Calculations on a knocked-on arsenic atom in ordered In0.5Ga0.5As (CuAu-ordered zinc blende, PKA bonded to 2 Ga and 2 In, 144-atom supercell, 0 K, recoil along [1 -0.47 -0.69], 56° from the nearest bond direction, impact parameter 1.2 Å to the In atom 4.8 Å ahead, single trajectory at E_PKA = 13.1 eV) with r²SCAN molecular dynamics yield a residual As vacancy count of 1, a residual Ga vacancy count of 0.00, a residual In vacancy count of 0.00, a residual misplaced atom count (interstitial, shifted or anti-site) of 1, a number of same-species replacements of 0.00 and a distance between the initial and final positions of the primary knock-on atom (PKA) of 5.7 Å.